Simulation summary

r²SCAN+rVV10 run on Ba2Zn2Bi2O (space group P63/mmc), neutral Ba vacancy, site 2a at 0 0 0, Ba-rich finished: unrelaxed formation energy = 3.94 eV
r²SCAN with HSE06 band edges run on MgZrIrIn (space group F-43m), V_In center, in the growth that favours it most finished: formation energy with Fermi level in mid gap = 0.38 eV